First-principles data

Formula  Space group  Method  Result
Zr2AgAl  P4/mmm  r2SCAN+rVV10  density of states within about 0.2 eV of the Fermi energy 0.818 states/eV per atom; average Fermi velocity 3.752 10⁵ m/s
In3Al2SbTe6  C2/m  HSE12s  computed E_g 0.00 eV